DFT results

## Sn3YLa4 (I4/mcm), (101) surface plane, t_film = 11.1 Å
r2SCAN+SOC results
work function: 3.0 eV

## CsCrVCl6 (P312), neutral Cl vacancy, 27-atom cell
SCAN+rVV10 results
theoretical widest gap near the Fermi level: 0.701 eV
theoretical gap between filled and empty levels: 0.565 eV

## Co2IrW (Cmcm), (110) surface plane, t_film = 9.1 Å
HSE06 results
magnetic moment: 0.8 μB per atom

## Zn4LaMg2 (I4/mmm)
HSE06 results
remark: doubtful
density of states within about 0.2 eV of the Fermi level: 0.325 states/eV per atom

## NaF3 (R-3m), (11-20) surface plane, t_film = 7.4 Å
HSE12 results
electron affinity: 4.9 eV

## SnZn2Mg2SiO8 (C2/m)
r2SCAN results
energy of mixing from MgZnSnO4 and MgZnSiO4 in the Imma structure: 25.40 meV/atom

## FeHf2Si2 (C2/m), Al_Si (next to 1 Fe, 7 Hf and 1 Si), 1-in-12 replacement
HSE06 results
remark: doubtful: it includes the strain energy of another functional's geometry
substitution energy: 1.1 eV

## Ni7SiAl8 (Cmmm), pair arrangement: intermediate
LDA results
density of states within about 0.4 eV of the Fermi level: 0.329 states/eV per atom

## VRb2Cl3F (Immm), (100) surface plane, t_film = 4.2 Å
HSE06 results
remark: not the ground state
mean distance to the nearest neighbour: 2.556 Å
distance between the film's outermost nuclei: 2.366 Å
shortest distance between two atoms: 1.948 Å

## In2AgMnSeS3 (Cm)
MACE-MPA-0 (machine-learned potential) results
formation energy: -0.4 eV per atom

## AlZnRhIr (F-43m), (110) surface plane, t_film = 8.4 Å
optB88-vdW results
theoretical band gap: 0.0 eV

## BeCdPb2As4 (I-42m)
HSE06 results
remark: doubtful: it includes the strain energy of another functional's geometry
formation energy: -0.1 eV per atom

## Hf2SSe3 (P3m1), neutral V_Se (site 2 of 3), 24-atom simulation cell
LDA results
remark: doubtful: the moment doesn't fit the electron count, so bands are partly filled on this k-mesh
net spin moment of the cell: 0.676 μB
largest spin moment on one atom: 0.055 μB

## TaAlCaO5 (C2/c), Ge_Al, 1-in-4 replacement
r2SCAN results
lattice constant a: 6.749 Å
lattice constant b: 8.962 Å
lattice constant c: 7.393 Å
mean distance from the doped site to its 4 nearest neighbours: 1.760 Å
change in volume per atom: 0.710 %

## Ca2Ta2O7 (C2/m), Hf substituting for Ta, 1 in 6
LDA results
remark: doubtful: it includes the strain energy of another functional's geometry
substitution energy: 1.7 eV

## W2CuCaO8 (P-1), neutral H_i, 36-atom simulation cell
HSE06 results
remark: doubtful
theoretical widest gap near the Fermi level: 0.955 eV